Computed values

At the DFT-r2SCAN level, Ag3Bi2ScSe6 in P-3m1 shows a ρ_calc of 7.301 g cm⁻³, an average nearest-neighbour interatomic distance of 2.854 Å, a lattice parameter a of 4.086 Å, a length of lattice vector c of 19.83 Å and an average nearest-neighbor distance at the 6-coordinate Sc site of 2.772 Å.

At the rev-vdW-DF2 level, W3MoSSe7 in P3m1, No. 156 shows a hole effective mass m_h* harmonically averaged over directions of 1.035 mₑ.